Simulation summary

hexagonal MoP, (112̄0) slab, thickness t = 11.2 Å
functional: PET-OMAD-S (machine-learned potential)
surface energy: 2.5 J/m2

SnSSe, isolated sheet
functional: r²SCAN
remark: doubtful
E_vac − E_CBM: 5.2 eV

CoAl [P213], neutral Al-on-Co antisite, 32-atom cell, Co-rich
functional: PET-OMat-S (machine-learned potential)
E_f: 1.0 eV

ordered GaTe₀.₅Se₀.₅ [#8], isolated sheet, 1 monolayer
functional: LDA
remark: doubtful
E_vac − E_CBM: 4.3 eV

ordered Hf₀.₅Zr₀.₅Se₂ [#164]
functional: r2SCAN+rVV10
computed maximum gap around the Fermi energy: 0.652 eV
computed HOMO-LUMO energy gap ΔEHL: 0.652 eV

ordered Ba₀.₅Sr₀.₅HfO₃ [#65]
functional: PBE
bulk modulus: 150 GPa

SnPtS₂Se₂ [#10], isolated sheet, 1 monolayer
functional: HSE06@PBE
ionization energy: 6.6 eV

CoSn₂ [#140], (101) slab, thickness t = 8.2 Å
functional: PBEsol
surface energy: 0.9 J/m2

VSnO₄ [#65]
functional: PW91
net spin moment: 0.2 μB/atom

ordered Ga₀.₈Al₀.₂P₀.₄As₀.₆ [#160], (112̄0) slab, thickness t = 5.9 Å
functional: LDA
surface energy: 0.9 J/m2

RbTiPBr₂ [#187]
functional: PET-OMat-S (machine-learned potential)
elastic modulus C44: 17.84 GPa
VRH Poisson's ratio: 0.371

beta-Li₃AsO₄
functional: PBEsol
average electronic part of the relative permittivity: 2.848
mean long-wavelength refractive index: 1.688

Si₄GeC₃ [#215]
functional: r²SCAN
remark: doubtful
DOS within ~0.4 eV of EF: 0.092 states/eV per atom

Lu2ScTaO7 [Ama2]
functional: PBEsol
average electron effective mass: 1.14 m_0

Hf₃TiCN₃ [#99], (110) slab, thickness t = 6.8 Å
functional: r2SCAN+rVV10
workfunction: 2.5 eV

Sn₃S₂Se₄ [#8]
functional: SevenNet-l3i5+D3(BJ) (machine-learned potential)
volume per atom: 25 A^3/atom